First-principles data

Compound & Case & Functional & Remark & Result \\
\hline
bare (0001) face of ruthenium & reaction Ru(EtCp)2 → C14H17Ru* + H* (by C-H scission; Ru(EtCp)2 = bis(ethylcyclopentadienyl)ruthenium) at a full inhibitor layer of benzenethiol (bound by PhSH → C6H5* + S* + ½ H2; 1.9 per nm²), less one molecule per cell,, 1.57 nm² cell, gas at 10 Pa & transition-state theory on rev-vdW-DF2//r2SCAN+rVV10 & not checked against measurements; an unconfirmed saddle; assumes that the H is carried off; no path to this product was searched; the inhibitors move aside, over an unknown barrier; with estimated vibrations & base-10 logarithm of the per-site net rate in s⁻¹ at 150 °C, assuming no competing reactions -0.6; base-10 logarithm of the per-site net rate in s⁻¹ at 250 °C, assuming no competing reactions 1.9; base-10 logarithm of the per-site net rate in s⁻¹ at 350 °C, assuming no competing reactions 2.1 \\
Al-site P at the commensurate Al₃Sc(111)/TiN(111) heterointerface, N-terminated on the TiN side & one solute atom per 0.87 nm², matched at 1:4 surface cells, rotated by 0°, TiN strained by -3.4% and -3.4% & RPBE & the same calculation in r2SCAN missed its lab check; an idealized interface, with no sites tried inside the TiN; the conductor would break within itself first & solute-induced change in the work of separation per solute atom in the Rice-Wang model, solute on the Al₃Sc side after fracture (negative = embrittling) -0.84 eV \\
a-InGaZnO₄ (low density, 5.53 g/cc) & Ga atom (bonded to 4 O; 3.60 Å from the defect) at interstitial H (charge +1; as a hydroxyl; nearest metals Zn at 2.5 Å, Zn at 2.5 Å, In at 2.8 Å, Zn at 3.4 Å and In at 3.5 Å) & r2SCAN & such values missed their lab check; a learned potential made the glass & quadrupole interaction constant C_Q of the ⁷¹Ga nucleus -22.3 MHz; asymmetry parameter η of the electric field gradient tensor 0.87 \\
α-cristobalite SiO2(101) with 4.9 single silanols per nm² & band of the symmetric C-H stretch of CH3 bonded to C (mixed with the symmetric C-H stretch of CH2 bonded to two C; one mode per cell) at the reacting site after the step O-H* + Si(nPr)Cl3 → O-Si(nPr)Cl2* + HCl, 1.6 nm² cell & rev-vdW-DF2 & not checked against measurements; the product may have lower forms & IR band intensity per simulation cell (electric field along the surface normal) 1.0 km/mol \\